When LiZnP (lithium zinc phosphide) (F-43m) is calculated with r2SCAN, the stiffness coefficient c11 is 139 GPa, the stiffness coefficient c12 is 35.9 GPa and the stiffness coefficient c44 is 61.4 GPa.

We ran r2SCAN on La2Cu2O2SeS (P4mm) and found that its stiffness coefficient c11 is 176 GPa, its stiffness coefficient c12 is 47.5 GPa, its stiffness coefficient c13 is 58.9 GPa, its stiffness coefficient c33 is 108 GPa, its stiffness coefficient c44 is 32.5 GPa and its stiffness coefficient c66 is 44.1 GPa.

When BaLaAlO4 (barium lanthanum aluminum oxide) (P2_12_12_1) is calculated with r2SCAN, the stiffness coefficient c11 is 202 GPa, the stiffness coefficient c12 is 60.5 GPa, the stiffness coefficient c13 is 71.7 GPa, the stiffness coefficient c22 is 193 GPa, the stiffness coefficient c23 is 80.4 GPa and the stiffness coefficient c33 is 198 GPa.

When CuGaTeSe (Cc) is calculated with r²SCAN+rVV10 and r²SCAN, the stiffness coefficient c44 is 41.1 GPa, the stiffness coefficient c55 is 41.3 GPa, the stiffness coefficient c66 is 19.1 GPa, the stiffness coefficient c15 is -0.5 GPa, the stiffness coefficient c25 is 0.8 GPa and the stiffness coefficient c35 is -0.3 GPa.

We ran r2SCAN on CaInAlF6 (calcium indium aluminum fluoride) (P312) and found that its stiffness coefficient c11 is 71.7 GPa, its stiffness coefficient c12 is 56.5 GPa, its stiffness coefficient c13 is 22.5 GPa, its stiffness coefficient c33 is 30.0 GPa, its stiffness coefficient c44 is 9.0 GPa and its stiffness coefficient c15 is 3.3 GPa.

We ran r2SCAN on BaPbGeO4 (P2_12_12_1) and found that its stiffness coefficient c11 is 91.7 GPa, its stiffness coefficient c12 is 33.4 GPa, its stiffness coefficient c13 is 49.8 GPa, its stiffness coefficient c22 is 58.0 GPa, its stiffness coefficient c23 is 38.2 GPa and its stiffness coefficient c33 is 114 GPa.

When CsBrO3 (R3m) is calculated with r2SCAN, the stiffness coefficient c11 is 39.7 GPa, the stiffness coefficient c12 is 13.1 GPa, the stiffness coefficient c13 is 11.6 GPa, the stiffness coefficient c33 is 28.0 GPa, the stiffness coefficient c44 is 11.3 GPa and the stiffness coefficient c14 is -3.4 GPa.

When CrTiVSe4 (Cm) is calculated with r²SCAN and PBEsol+U, the stiffness coefficient c46 is 5.8 GPa.